Mo3Re2S10 (Cm, no. 8), two-dimensional (2D) nanosheet, thickness of 2 layers | BEEF-vdW | E_vac − E_VBM: 4.69 eV
Be2SeTe (I-42d, no. 122), (110)-oriented surface, 11.4 Å thin film | HSE03 | E_vac − E_VBM: 6.01 eV
CdHg2S4Zn (P3m1, no. 156), (11-20)-oriented surface, 10.1 Å thin film | hybrid DFT (HSE06) | E_vac − E_VBM: 6.30 eV
LuCuZnAs2 (P3m1), (11-20) surface, 8.1 Å film | DFT (r2SCAN) | E_vac − E_VBM: 4.22 eV
lutetium scandate (Pnma, no. 62), (100)-oriented surface, 5.6 Å thin film | hybrid DFT (HSE06) | E_vac − E_VBM: 6.60 eV
ST12 germanium, (100)-oriented surface, 11.9 Å thick hydrogen-passivated film | optB88-vdW | E_vac − E_VBM: 5.06 eV
F6InMnV (P312, no. 149), (11-20)-oriented surface, 11.0 Å thin film | DFT (PBEsol) | E_vac − E_VBM: 4.51 eV
indium(III) sulfide (Cmc21, no. 36), two-dimensional (2D) nanosheet, 1L | HSE06+D3 | E_vac − E_VBM: 7.42 eV
Br2Se2Zr (P-1, no. 2), two-dimensional (2D) nanosheet, 1L | HSEsol | E_vac − E_VBM: 6.47 eV
HgZnO2 (R-3m), (11-20) surface, 9.6 Å film | DFT (r2SCAN) | E_vac − E_VBM: 5.64 eV
BiSeBr, neutral Se vacancy in a sheet, 36-atom cell | hybrid DFT (HSE06) (remark: doubtful) | E_vac − E_VBM: 5.77 eV
Ca2N3Nb (C2/c, no. 15), (001)-oriented surface, 5.3 Å thin film | DFT (PBEsol) | E_vac − E_VBM: 3.48 eV